First-principles data

When V_Si near the interface of SiO2 on polar 4H-SiC surfaces (interface model 4) (in 4H-SiC, 1.3 Å from C-face SiO2/4H-SiC(000-1) interface 2, site coordinated by 4 C) is calculated with HSE06 (remark: one site in one model; a metastable level; the defect moves or rebonds away from this site; includes a wider rearrangement of the stack; its rebonding leaves an atom further out short of a bond; not converged with the cell's size; this method missed its lab check; includes rebonding), the vertical level above valence band of 4H-SiC (charge +1 to 0) is 3.11 eV, the relaxation energy after the vertical transition (charge +1 to 0) is 0.53 eV, the vertical level above valence band of 4H-SiC (charge 0 to +1) is 1.65 eV, the relaxation energy after the vertical transition (charge 0 to +1) is 0.94 eV and the mass-weighted displacement ΔQ between the charge states (+1/0) is 3.8 amu^½ Å.